Simulation summary

Compound; Space group; System; Functional; Result
Ra2Be4As3P; Amm2, #38; -; PET-MAD-S 1.6 (machine-learned potential); formation energy -0.74 eV/atom
ZrTe2S6; C2/m; -1% biaxial strain in the (001) plane; r²SCAN+D3(BJ); "lattice parameter along the a axis 11.94 Å; b 3.710 Å; c-axis length 10.65 Å; mass density 4.143 g/cm3; mean nearest-neighbour distance 2.600 Å; smallest first-neighbour distance of zirconium 2.573 Å"
In4AlAs2NSb2; Cm, #8; -; GAM; density of states within about 0.4 eV of the Fermi energy 0.102 states/eV per atom
tetragonal SiS2; I-42d, #122; +1.12% shear strain between [110] and [001]; HSE12; calculated smallest valence-to-conduction band gap at the same k-point 4.662 eV